1. Sc2S3 (P21/m, monoclinic): r2SCAN+D3(BJ)-ATM volume 21.4 Å³ per atom
2. SrBaAsBr (R3m, rhombohedral): LAK (remark: doubtful) mean electron mass 0.31 electron masses
3. delafossite CuAlO2 (R-3m), +2% biaxial strain in the (10-10) plane: PET-OMat-S+D3(BJ) (machine-learned potential) energy relative to the unstrained cell 11.34 meV/atom, mean in-plane stress, positive in tension 8.747 GPa
4. GeAsSe (Pnna, orthorhombic), ε = +2.25% along [010], all other strain components zero: N12 calculated band gap 1.43 eV